At the r2SCAN+rVV10 level, KTl2RhCl6 (P21/c) shows a nearest-neighbour Rh–Cl distance of 2.35 angstrom, a nearest-neighbour K–Cl distance of 2.98 angstrom and a nearest-neighbour Tl–Cl distance of 3.14 angstrom.
According to r²SCAN, tetragonal YRh₂Si₂ (P4/nmm, No. 129) has a nearest-neighbour Rh–Si distance of 2.37 angstrom and a nearest-neighbour Y–Rh distance of 3.11 angstrom.
At the r2SCAN+rVV10 level, CsHIBr (Pm) shows a nearest-neighbour H–Br distance of 1.62 angstrom, a nearest-neighbour H–I distance of 2.02 angstrom and a nearest-neighbour Cs–Br distance of 3.72 angstrom.
According to r²SCAN, cubic Ta₃RhAl₂C (Fd3̄m, No. 227) has a nearest-neighbour Ta–C distance of 2.19 angstrom and a nearest-neighbour Rh–Al distance of 2.53 angstrom.